First-principles data

When PtPd (Cmmm) is calculated with r2SCAN (remark: doubtful: the cells may differ in a second way, such as a distortion that only some of them made, so their differences needn't come from the stated change), the electronic density of states near the Fermi level (within about 0.2 eV) is 1.270 states/eV per atom.

We ran r2SCAN on Al4NiPt2Cu (Cmmm) and found that its electronic density of states near the Fermi level (within about 0.2 eV) is 0.283 states/eV per atom.

When TiNb5NiPt (Pmm2) (-1.5% biaxial strain in the (100) plane) is calculated with HSE06, the electronic density of states near the Fermi level (within about 0.2 eV) is 0.473 states/eV per atom, the strain energy is 9.933 meV per atom and the average in-plane stress (tensile positive) is -6.827 GPa.

We ran HSE06 on NiSr3O (Pm-3m) and found that its electronic density of states near the Fermi level (within about 0.2 eV) is 0.380 states/eV per atom.

When La6GeBi2 (Amm2) is calculated with LDA, the electronic density of states near the Fermi level (within about 0.2 eV) is 1.072 states/eV per atom.

When Zn2LaGeO (Cmcm) is calculated with r2SCAN, the electronic density of states near the Fermi level (within about 0.2 eV) is 0.267 states/eV per atom.

When HfTa2SiC4 (R3m) is calculated with vdW-DF-cx (remark: doubtful: the average over energy may be far from the value at the Fermi level itself, and can even change the other way), the electronic density of states near the Fermi level (within about 0.2 eV) is 0.182 states/eV per atom.

We ran r2SCAN on D022 NbAl3 (I4/mmm) (+2% biaxial strain in the (110) plane) and found that its electronic density of states near the Fermi level (within about 0.2 eV) is 0.153 states/eV per atom, its mean Fermi speed is 2.927 10⁵ m/s, its strain energy is 13.12 meV per atom and its average in-plane stress (tensile positive) is 6.389 GPa.

When AgAu8 (I4/mmm) (+1% [110] uniaxial strain) is calculated with r2SCAN (remark: doubtful), the electronic density of states near the Fermi level (within about 0.2 eV) is 0.239 states/eV per atom.

We ran r²SCAN+rVV10 on V6WFe (Amm2) (+1% biaxial strain in the (001) plane) and found that its electronic density of states near the Fermi level (within about 0.2 eV) is 1.016 states/eV per atom, its strain energy is 1.838 meV per atom and its average in-plane stress (tensile positive) is 2.559 GPa.

When W5Ti4 (P-3m1) is calculated with HSE03, the electronic density of states near the Fermi level (within about 0.2 eV) is 0.987 states/eV per atom.

When Rh5Cu2 (Immm) (-2.4% uniaxial strain along [001]) is calculated with HSE06, the electronic density of states near the Fermi level (within about 0.2 eV) is 0.791 states/eV per atom, the strain energy is 6.968 meV per atom and the σ_uniaxial (tensile > 0) is -7.261 GPa.